DFT results

formula, space group, case, functional, result
WReO6, P4/mmm, -, rev-vdW-DF2, "near-Fermi-level density of states (DOS, window half-width ≈ 0.2 eV) 0.163 states/eV per atom"
WTiO4, I-4m2, "biaxial ε∥ = -1.5%, (001) plane", r²SCAN, volume per atom 10.7 Å³ per atom